DFT results

amorphous oxide of Ga and Zn in the atomic ratio 5:1, O atom (bonded to 2 Ga and 1 Zn; 2.80 Å from the defect) at interstitial H (charge +1; as a hydroxyl; nearest metals Ga at 2.5 Å, Ga at 2.5 Å, Zn at 2.6 Å, Zn at 2.9 Å and Ga at 3.1 Å); r2SCAN meta-GGA (remark: not checked against measurements; a learned potential made the glass; without the cell's charged background, about 0.2 eV higher per unit of positive charge; with the core hole its sign may differ); initial-state ΔBE(O 1s) vs. the O mean in the defect-free film: 0.05 eV; initial-state chemical shift of the O 1s XPS binding energy from the same atom's defect-free value: 0.21 eV
O₂Si≡Si• centre near the SiO$_2$/Si(110) interface, 1.4 Å into the amorphous SiO2 from interface 1, total charge 0, reaction: Si-H + HF → Si-F + H2; r2SCAN + harmonic transition-state theory (remark: one path at one site in one model; the products have a lower arrangement; only H's modes are counted; no tunnelling; not checked against measurements); hydrogen-to-deuterium isotope effect on the backward reaction rate at 125 °C: 2.1; hydrogen-to-deuterium isotope effect on the backward reaction rate at 400 °C: 2.0
Ag_S in free-standing monolayer 2H-MoS$_2$; dielectric-dependent range-separated hybrid r2SCAN (remark: such values missed their lab check); trap level E$_t$ − E$_v$ (+1/0): 1.13 eV; donor ionization energy (+1/0): 1.62 eV; (+1/0) transition level referenced to vacuum: -5.53 eV; acceptor ionization energy (0/-1): 2.09 eV; trap depth E$_c$ − E$_t$ (0/-1): 0.66 eV; (0/-1) transition level referenced to vacuum: -4.56 eV
single Pt atom on unsupported 1H-phase MoS$_2$ monolayer with one substitutional O at an upper-face S site; rev-vdW-DF2 on r2SCAN+rVV10 geometries (remark: the same calculation in r2SCAN+rVV10 missed its lab check); E$_{ads}$ at the most favorable site, referenced to the isolated atom, positive for binding: 3.09 eV; relative energy of the permeation transition state (reference: isolated atom): 1.85 eV; energy of the most strongly bound site measured from the adatom state on the pristine sheet: -0.01 eV; energy at the top of the pass-through path measured from the adatom state on the pristine monolayer: 4.93 eV